| Formula | Space group | Case | Functional | Remark | Single-band carrier concentration at 295 K from the absolute value of the mean R_H [×10²² cm⁻³] | μ_Hall/ℓ (T = 295 K, MFP ℓ in nm) [cm²/Vs] |
|---|---|---|---|---|---|---|
| ZnMgY | P-62m, no. 189 | structure optimized with r2SCAN | HSE06 + Boltzmann transport with a constant mean free path | the same calculation in r2SCAN missed its lab check; so anisotropic that a polycrystal's value can lie far from the mean | 1.69 | 2.24 |